Computed values

When S3SeW2 [P3m1] is calculated with HSE06@PBE, the calculated largest spacing between adjacent energy levels near the Fermi level is 1.429 eV and the calculated highest occupied to lowest unoccupied eigenvalue gap is 1.429 eV.
When a Bi substitutional on Se (site 2 of 2) in Hf3S4Se2 [Cm] (1 out of 6) is calculated with PBE+D3(BJ), the calculated largest spacing between adjacent energy levels near the Fermi level is 0.358 eV and the calculated highest occupied to lowest unoccupied eigenvalue gap is 0.000 eV.
When Al3As7Ga4 [Cm] is calculated with SCAN, the calculated largest spacing between adjacent energy levels near the Fermi level is 1.601 eV and the calculated highest occupied to lowest unoccupied eigenvalue gap is 1.601 eV.
We ran r2SCAN on BaSr3F8 [C2/m] and found that its calculated largest spacing between adjacent energy levels near the Fermi level is 7.478 eV and its calculated highest occupied to lowest unoccupied eigenvalue gap is 7.478 eV.
We ran PBE on a Cl substitutional on Se in AsCa2RbSe [I-4m2] (1 out of 5) and found that its calculated largest spacing between adjacent energy levels near the Fermi level is 0.222 eV and its calculated highest occupied to lowest unoccupied eigenvalue gap is 0.000 eV.
When a neutral S monovacancy (3-fold site) in GeHfS8Zr2 [P-42m] (simulation box of 24 atoms) is calculated with revPBE, the calculated largest spacing between adjacent energy levels near the Fermi level is 0.889 eV and the calculated highest occupied to lowest unoccupied eigenvalue gap is 0.889 eV.
We ran LDA on a neutral K monovacancy in CsKO2Tl2 [P-1] (simulation box of 36 atoms) and found that its calculated largest spacing between adjacent energy levels near the Fermi level is 1.200 eV and its calculated highest occupied to lowest unoccupied eigenvalue gap is 0.000 eV.
We ran PBE on Pb2SnO3 [P21/m] and found that its calculated largest spacing between adjacent energy levels near the Fermi level is 0.347 eV and its calculated highest occupied to lowest unoccupied eigenvalue gap is 0.347 eV.
When Al2N5Sc3 [I4/mmm] is calculated with r2SCAN, the calculated largest spacing between adjacent energy levels near the Fermi level is 0.670 eV and the calculated highest occupied to lowest unoccupied eigenvalue gap is 0.670 eV.
We ran PBE0 on AsNaZn [P4/nmm] and found that its calculated largest spacing between adjacent energy levels near the Fermi level is 1.943 eV and its calculated highest occupied to lowest unoccupied eigenvalue gap is 1.943 eV.
We ran GFN1-xTB (tight binding) on neutral antisite Sn on the Si sublattice (site 4 of 4) in C5Si4Sn [R3m] (simulation box of 40 atoms) and found that its calculated largest spacing between adjacent energy levels near the Fermi level is 1.983 eV and its calculated highest occupied to lowest unoccupied eigenvalue gap is 1.983 eV.
When Pb3S4SeSn2 [Cm] is calculated with B3LYP (remark: doubtful: the step to a band edge, which was taken from another method's bands, may not hold here), the calculated largest spacing between adjacent energy levels near the Fermi level is 1.084 eV and the calculated highest occupied to lowest unoccupied eigenvalue gap is 1.084 eV.
We ran HSE06@PBE on Ge3STe2 [Cm] and found that its calculated largest spacing between adjacent energy levels near the Fermi level is 0.744 eV and its calculated highest occupied to lowest unoccupied eigenvalue gap is 0.744 eV.
We ran HSE06 on neutral antisite Se on the S sublattice (next to 2 Hf and 1 Sn) in a sheet of Hf3S6Se2Sn (simulation box of 36 atoms) and found that its calculated largest spacing between adjacent energy levels near the Fermi level is 0.795 eV and its calculated highest occupied to lowest unoccupied eigenvalue gap is 0.795 eV.
We ran PBE0+D4 on CsCu2I3 [Cmcm] and found that its calculated largest spacing between adjacent energy levels near the Fermi level is 4.134 eV and its calculated highest occupied to lowest unoccupied eigenvalue gap is 4.134 eV.
We ran HSE03 on Zn2TiO4 [P4322] and found that its calculated largest spacing between adjacent energy levels near the Fermi level is 3.833 eV and its calculated highest occupied to lowest unoccupied eigenvalue gap is 3.833 eV. As measured, Zn2TiO4 (cubic inverse spinel, Fd-3m) has an optical gap of 3.44 eV (direct Tauc plot, phase assigned within multiphase powder, diffuse reflectance Tauc plot).